Relaxed structures from a DFT study of Al(CH2CHCH2)Cl2 adsorbed on Al-terminated Ni2Al3(10-11)

They can include metastable forms and reference structures, such as a clean host or a free molecule. Learned potentials proposed many of the starting structures, and made any amorphous part.

A slab (Al61C3Cl2H5Ni30), relaxed in rev-vdW-DF2 with the first 50 atoms held:
101
Lattice="11.7163 0 0 -5.5533 10.3166 0 0 0 27.5" pbc="T T F"
Al 5.361 1.13 6
Al 1.908 3.193 6
Al -1.546 5.256 6
Al 6.716 7.32 6
Al 3.262 9.383 6
Al 2.685 0.572 6.108
Al 8.154 1.882 6.054
Al -0.769 2.635 6.108
Al 4.7 3.946 6.054
Al 7.493 4.698 6.108
Al 1.246 6.009 6.054
Al 4.039 6.762 6.108
Al -2.208 8.072 6.054
Al 0.585 8.825 6.108
Al 6.055 10.136 6.054
Ni 9.837 0.777 7.418
Ni 6.383 2.841 7.418
Ni 2.929 4.904 7.418
Ni -0.524 6.967 7.418
Ni -3.978 9.031 7.418
Ni 7.162 0.221 7.528
Ni 3.708 2.284 7.528
Ni 0.254 4.348 7.528
Ni -3.2 6.411 7.528
Ni 5.063 8.474 7.528
Al 2.598 0.427 8.839
Al -0.856 2.49 8.839
Al 7.407 4.553 8.839
Al 3.953 6.617 8.839
Al 0.499 8.68 8.839
Al 5.391 1.179 8.892
Al 8.184 1.932 8.946
Al 1.937 3.243 8.892
Al 4.73 3.995 8.946
Al -1.517 5.306 8.892
Al 1.276 6.059 8.946
Al 6.746 7.369 8.892
Al -2.178 8.122 8.946
Al 3.292 9.433 8.892
Al 6.085 10.185 8.946
Ni 7.074 0.074 10.257
Ni 3.62 2.138 10.257
Ni 0.166 4.201 10.257
Ni -3.287 6.264 10.257
Ni 4.975 8.328 10.257
Ni 0.945 1.582 10.366
Ni 9.207 3.645 10.366
Ni 5.753 5.708 10.366
Ni 2.299 7.771 10.366
Ni -1.155 9.835 10.366
Al 4.647 3.85 11.637
Al 1.203 5.936 11.631
Al -2.256 8.011 11.627
Al 8.123 1.812 11.65
Al -0.848 2.509 11.726
Al 7.434 4.587 11.736
Al 3.982 6.667 11.739
Al 6.795 7.437 11.683
Al 0.51 8.699 11.714
Al 3.302 9.501 11.745
Al 5.991 10.043 11.704
Al 2.642 0.498 11.776
Al 5.44 1.214 11.76
Al 1.942 3.291 11.751
Al -1.481 5.349 11.764
Ni 0.851 1.386 13.219
Ni 2.973 4.971 13.224
Ni 5.624 5.493 13.167
Ni 2.197 7.554 13.234
Ni -3.952 9.145 13.153
Ni -1.274 9.643 13.234
Ni 9.928 0.853 13.295
Ni 6.456 2.92 13.265
Ni 9.061 3.464 13.279
Ni -0.477 7.064 13.26
Al 6.599 7.394 14.259
Al 5.289 1.139 14.44
Al 7.967 1.503 14.4
Al 1.975 3.109 14.422
Al 4.556 3.682 14.42
Al -1.605 5.276 14.449
Al 1.042 5.656 14.376
Al -2.46 7.779 14.364
Al 0.684 8.944 14.437
Al 3.417 9.283 14.395
Al -0.699 2.733 14.455
Al 7.45 4.791 14.582
Al 4.02 6.672 14.589
Al 2.645 0.437 14.739
Al 6.028 10.023 14.788
C -3.456 10.18 16.611
Al 6.123 7.212 16.729
H -2.991 9.179 16.745
C -4.988 10.049 16.732
Cl 7.12 5.068 17.026
Cl 3.942 6.359 16.959
H 0.168 0.702 17.098
H 2.523 0.492 17.414
C 6.288 8.936 17.715
H 5.262 9.124 18.085
H -4.769 8.902 18.601

A slab (Al61C3Cl2H5Ni30), relaxed in rev-vdW-DF2 with the first 50 atoms held:
101
Lattice="11.7163 0 0 -5.5533 10.3166 0 0 0 27.5" pbc="T T F"
Al 5.361 1.13 6
Al 1.908 3.193 6
Al -1.546 5.256 6
Al 6.716 7.32 6
Al 3.262 9.383 6
Al 2.685 0.572 6.108
Al 8.154 1.882 6.054
Al -0.769 2.635 6.108
Al 4.7 3.946 6.054
Al 7.493 4.698 6.108
Al 1.246 6.009 6.054
Al 4.039 6.762 6.108
Al -2.208 8.072 6.054
Al 0.585 8.825 6.108
Al 6.055 10.136 6.054
Ni 9.837 0.777 7.418
Ni 6.383 2.841 7.418
Ni 2.929 4.904 7.418
Ni -0.524 6.967 7.418
Ni -3.978 9.031 7.418
Ni 7.162 0.221 7.528
Ni 3.708 2.284 7.528
Ni 0.254 4.348 7.528
Ni -3.2 6.411 7.528
Ni 5.063 8.474 7.528
Al 2.598 0.427 8.839
Al -0.856 2.49 8.839
Al 7.407 4.553 8.839
Al 3.953 6.617 8.839
Al 0.499 8.68 8.839
Al 5.391 1.179 8.892
Al 8.184 1.932 8.946
Al 1.937 3.243 8.892
Al 4.73 3.995 8.946
Al -1.517 5.306 8.892
Al 1.276 6.059 8.946
Al 6.746 7.369 8.892
Al -2.178 8.122 8.946
Al 3.292 9.433 8.892
Al 6.085 10.185 8.946
Ni 7.074 0.074 10.257
Ni 3.62 2.138 10.257
Ni 0.166 4.201 10.257
Ni -3.287 6.264 10.257
Ni 4.975 8.328 10.257
Ni 0.945 1.582 10.366
Ni 9.207 3.645 10.366
Ni 5.753 5.708 10.366
Ni 2.299 7.771 10.366
Ni -1.155 9.835 10.366
Al 4.655 3.87 11.638
Al 1.204 5.917 11.629
Al -2.253 7.99 11.632
Al 2.61 0.438 11.694
Al 8.096 1.797 11.671
Al -0.858 2.498 11.688
Al 7.406 4.578 11.727
Al 6.797 7.407 11.748
Al 0.515 8.701 11.717
Al 3.321 9.502 11.727
Al 5.997 10.046 11.668
Al 5.406 1.226 11.773
Al 1.964 3.278 11.771
Al -1.495 5.337 11.778
Al 3.988 6.663 11.759
Ni 9.896 0.876 13.244
Ni 0.852 1.415 13.173
Ni 9.079 3.474 13.204
Ni 5.598 5.524 13.248
Ni 2.192 7.548 13.187
Ni -1.258 9.632 13.181
Ni 6.476 2.899 13.302
Ni 2.979 4.969 13.255
Ni -0.504 7.047 13.266
Ni -3.942 9.15 13.26
Al 2.779 0.664 14.428
Al -0.73 2.72 14.423
Al 4.526 3.578 14.373
Al 1.044 5.699 14.373
Al 6.551 7.406 14.399
Al -2.445 7.78 14.391
Al 3.303 9.307 14.368
Al 5.458 1.034 14.457
Al 1.895 3.17 14.479
Al 7.502 4.823 14.476
Al -1.598 5.247 14.49
Al 0.635 8.837 14.48
Al 8.092 1.67 14.59
Al 5.967 10.019 14.567
Al 3.958 6.697 14.703
H 4.214 5.333 16.847
Al 3.755 9.859 16.751
H 2.575 6.159 16.942
C 3.665 6.281 16.899
Cl 11.545 0.123 16.967
Cl 8.402 1.641 17.099
C 4.233 7.272 17.71
H 5.318 7.221 17.869
C 3.563 8.418 18.235
H 2.476 8.314 18.359
H 4.053 8.887 19.099

A slab (Al61C3Cl2H5Ni30), relaxed in rev-vdW-DF2 with the first 50 atoms held:
101
Lattice="11.7163 0 0 -5.5533 10.3166 0 0 0 27.5" pbc="T T F"
Al 5.361 1.13 6
Al 1.908 3.193 6
Al -1.546 5.256 6
Al 6.716 7.32 6
Al 3.262 9.383 6
Al 2.685 0.572 6.108
Al 8.154 1.882 6.054
Al -0.769 2.635 6.108
Al 4.7 3.946 6.054
Al 7.493 4.698 6.108
Al 1.246 6.009 6.054
Al 4.039 6.762 6.108
Al -2.208 8.072 6.054
Al 0.585 8.825 6.108
Al 6.055 10.136 6.054
Ni 9.837 0.777 7.418
Ni 6.383 2.841 7.418
Ni 2.929 4.904 7.418
Ni -0.524 6.967 7.418
Ni -3.978 9.031 7.418
Ni 7.162 0.221 7.528
Ni 3.708 2.284 7.528
Ni 0.254 4.348 7.528
Ni -3.2 6.411 7.528
Ni 5.063 8.474 7.528
Al 2.598 0.427 8.839
Al -0.856 2.49 8.839
Al 7.407 4.553 8.839
Al 3.953 6.617 8.839
Al 0.499 8.68 8.839
Al 5.391 1.179 8.892
Al 8.184 1.932 8.946
Al 1.937 3.243 8.892
Al 4.73 3.995 8.946
Al -1.517 5.306 8.892
Al 1.276 6.059 8.946
Al 6.746 7.369 8.892
Al -2.178 8.122 8.946
Al 3.292 9.433 8.892
Al 6.085 10.185 8.946
Ni 7.074 0.074 10.257
Ni 3.62 2.138 10.257
Ni 0.166 4.201 10.257
Ni -3.287 6.264 10.257
Ni 4.975 8.328 10.257
Ni 0.945 1.582 10.366
Ni 9.207 3.645 10.366
Ni 5.753 5.708 10.366
Ni 2.299 7.771 10.366
Ni -1.155 9.835 10.366
Al 8.093 1.818 11.641
Al 6.008 10.051 11.643
Al 2.625 0.461 11.721
Al -0.852 2.511 11.696
Al 1.952 3.299 11.74
Al 4.629 3.835 11.708
Al 7.416 4.586 11.729
Al -1.456 5.363 11.722
Al 1.227 5.934 11.652
Al 6.786 7.424 11.712
Al -2.248 7.987 11.669
Al 0.521 8.693 11.719
Al 5.425 1.211 11.772
Al 3.991 6.685 11.79
Al 3.305 9.493 11.759
Ni 0.833 1.402 13.177
Ni 9.085 3.464 13.21
Ni 3.003 4.971 13.249
Ni 5.622 5.508 13.157
Ni -3.898 9.116 13.223
Ni -1.262 9.645 13.219
Ni 9.898 0.881 13.255
Ni 6.397 2.944 13.3
Ni -0.466 7.087 13.296
Ni 2.213 7.582 13.258
Al 6.672 7.304 14.297
Al 7.939 1.546 14.381
Al -0.69 2.756 14.425
Al 2.002 3.137 14.396
Al -1.575 5.287 14.369
Al 1.092 5.695 14.403
Al 3.349 9.33 14.438
Al 5.939 9.884 14.432
Al 2.668 0.577 14.504
Al 5.236 1.198 14.456
Al 7.5 4.729 14.531
Al 0.675 8.973 14.454
Al -2.374 7.86 14.589
Al 4.651 3.89 14.786
Al 4.022 6.683 14.758
C 4.415 4.572 16.693
C 4.25 6.114 16.735
Al 7.12 6.689 16.727
Cl 7.905 4.535 16.957
H 3.499 4.077 17.058
Cl -2.708 7.94 17.125
H 3.264 6.364 17.176
H 5.23 4.233 17.351
C 5.331 6.824 17.585
H 5.102 7.902 17.677
H 5.346 6.402 18.609

A slab (Al61C3Cl2H5Ni30), relaxed in rev-vdW-DF2 with the first 50 atoms held:
101
Lattice="11.7163 0 0 -5.5533 10.3166 0 0 0 27.5" pbc="T T F"
Al 5.361 1.13 6
Al 1.908 3.193 6
Al -1.546 5.256 6
Al 6.716 7.32 6
Al 3.262 9.383 6
Al 2.685 0.572 6.108
Al 8.154 1.882 6.054
Al -0.769 2.635 6.108
Al 4.7 3.946 6.054
Al 7.493 4.698 6.108
Al 1.246 6.009 6.054
Al 4.039 6.762 6.108
Al -2.208 8.072 6.054
Al 0.585 8.825 6.108
Al 6.055 10.136 6.054
Ni 9.837 0.777 7.418
Ni 6.383 2.841 7.418
Ni 2.929 4.904 7.418
Ni -0.524 6.967 7.418
Ni -3.978 9.031 7.418
Ni 7.162 0.221 7.528
Ni 3.708 2.284 7.528
Ni 0.254 4.348 7.528
Ni -3.2 6.411 7.528
Ni 5.063 8.474 7.528
Al 2.598 0.427 8.839
Al -0.856 2.49 8.839
Al 7.407 4.553 8.839
Al 3.953 6.617 8.839
Al 0.499 8.68 8.839
Al 5.391 1.179 8.892
Al 8.184 1.932 8.946
Al 1.937 3.243 8.892
Al 4.73 3.995 8.946
Al -1.517 5.306 8.892
Al 1.276 6.059 8.946
Al 6.746 7.369 8.892
Al -2.178 8.122 8.946
Al 3.292 9.433 8.892
Al 6.085 10.185 8.946
Ni 7.074 0.074 10.257
Ni 3.62 2.138 10.257
Ni 0.166 4.201 10.257
Ni -3.287 6.264 10.257
Ni 4.975 8.328 10.257
Ni 0.945 1.582 10.366
Ni 9.207 3.645 10.366
Ni 5.753 5.708 10.366
Ni 2.299 7.771 10.366
Ni -1.155 9.835 10.366
Al 8.105 1.798 11.63
Al 6.002 10.045 11.641
Al 2.617 0.452 11.722
Al 5.439 1.223 11.734
Al -0.839 2.522 11.723
Al 1.977 3.301 11.744
Al 4.64 3.868 11.667
Al 7.416 4.569 11.695
Al 1.194 5.911 11.694
Al 3.96 6.633 11.711
Al -2.253 7.989 11.651
Al 0.496 8.69 11.706
Al -1.496 5.36 11.752
Al 6.772 7.409 11.776
Al 3.307 9.463 11.777
Ni 0.831 1.387 13.17
Ni 9.094 3.446 13.167
Ni 5.661 5.534 13.194
Ni 2.186 7.605 13.194
Ni -1.298 9.652 13.222
Ni 9.864 0.847 13.261
Ni 6.418 2.957 13.252
Ni 2.973 5.017 13.28
Ni -0.423 7.028 13.301
Ni -3.912 9.113 13.286
Al 5.27 1.181 14.382
Al 7.939 1.597 14.392
Al 1.793 3.25 14.395
Al 7.589 4.79 14.432
Al -1.434 5.157 14.41
Al -2.352 7.734 14.417
Al 0.621 8.96 14.43
Al 5.893 9.871 14.413
Al -0.782 2.612 14.507
Al 4.565 3.769 14.54
Al 4.084 6.824 14.466
Al 6.712 7.306 14.482
Al 3.249 9.36 14.487
Al 2.668 0.651 14.556
Al 1.218 5.908 14.716
Al 2.555 2.889 16.748
H 1.211 7.277 16.907
Cl 4.725 3.679 16.987
H -0.061 5.942 17.027
C 1.002 6.201 16.963
Cl 2.548 0.656 17.183
C 1.901 5.441 17.712
H 2.901 5.868 17.864
C 1.7 4.111 18.195
H 0.653 3.791 18.284
H 2.307 3.852 19.075

A slab (Al61C3Cl2H5Ni30), relaxed in rev-vdW-DF2 with the first 50 atoms held:
101
Lattice="11.7163 0 0 -5.5533 10.3166 0 0 0 27.5" pbc="T T F"
Al 5.361 1.13 6
Al 1.908 3.193 6
Al -1.546 5.256 6
Al 6.716 7.32 6
Al 3.262 9.383 6
Al 2.685 0.572 6.108
Al 8.154 1.882 6.054
Al -0.769 2.635 6.108
Al 4.7 3.946 6.054
Al 7.493 4.698 6.108
Al 1.246 6.009 6.054
Al 4.039 6.762 6.108
Al -2.208 8.072 6.054
Al 0.585 8.825 6.108
Al 6.055 10.136 6.054
Ni 9.837 0.777 7.418
Ni 6.383 2.841 7.418
Ni 2.929 4.904 7.418
Ni -0.524 6.967 7.418
Ni -3.978 9.031 7.418
Ni 7.162 0.221 7.528
Ni 3.708 2.284 7.528
Ni 0.254 4.348 7.528
Ni -3.2 6.411 7.528
Ni 5.063 8.474 7.528
Al 2.598 0.427 8.839
Al -0.856 2.49 8.839
Al 7.407 4.553 8.839
Al 3.953 6.617 8.839
Al 0.499 8.68 8.839
Al 5.391 1.179 8.892
Al 8.184 1.932 8.946
Al 1.937 3.243 8.892
Al 4.73 3.995 8.946
Al -1.517 5.306 8.892
Al 1.276 6.059 8.946
Al 6.746 7.369 8.892
Al -2.178 8.122 8.946
Al 3.292 9.433 8.892
Al 6.085 10.185 8.946
Ni 7.074 0.074 10.257
Ni 3.62 2.138 10.257
Ni 0.166 4.201 10.257
Ni -3.287 6.264 10.257
Ni 4.975 8.328 10.257
Ni 0.945 1.582 10.366
Ni 9.207 3.645 10.366
Ni 5.753 5.708 10.366
Ni 2.299 7.771 10.366
Ni -1.155 9.835 10.366
Al 8.094 1.792 11.618
Al 4.656 3.865 11.645
Al 1.188 5.933 11.637
Al 6.023 10.039 11.636
Al 2.592 0.427 11.697
Al -0.853 2.499 11.684
Al 7.428 4.592 11.729
Al 3.962 6.62 11.701
Al -2.284 7.966 11.713
Al 0.504 8.686 11.693
Al 5.406 1.213 11.755
Al 1.965 3.286 11.765
Al -1.479 5.344 11.766
Al 3.318 9.469 11.772
Al 6.75 7.401 11.852
Ni 9.068 3.442 13.148
Ni 0.816 1.433 13.177
Ni 6.412 2.892 13.211
Ni 2.204 7.582 13.189
Ni -1.249 9.685 13.159
Ni 9.907 0.857 13.251
Ni 2.954 5.002 13.27
Ni 5.688 5.513 13.263
Ni -0.504 7.09 13.265
Ni -3.888 9.081 13.293
Al 2.694 0.659 14.428
Al 7.985 1.569 14.371
Al -0.764 2.777 14.421
Al 4.517 3.67 14.403
Al -1.704 5.331 14.43
Al 1.012 5.746 14.406
Al 4.125 6.836 14.427
Al 0.661 8.91 14.429
Al 5.939 9.856 14.383
Al 5.336 1.118 14.456
Al 1.863 3.201 14.464
Al 3.312 9.342 14.479
Al 7.46 4.545 14.586
Al 6.837 7.257 14.699
Al -2.17 8.102 14.767
C 7.012 7.388 16.755
C -2.322 8.251 16.775
Cl 7.306 3.965 16.885
H 6.64 8.427 16.905
Al -2.595 5.446 16.955
H -2.674 9.295 16.951
H 6.277 6.721 17.236
H -1.329 8.179 17.255
C -3.317 7.244 17.366
Cl -1.124 4.5 18.205
H -3.368 7.334 18.472
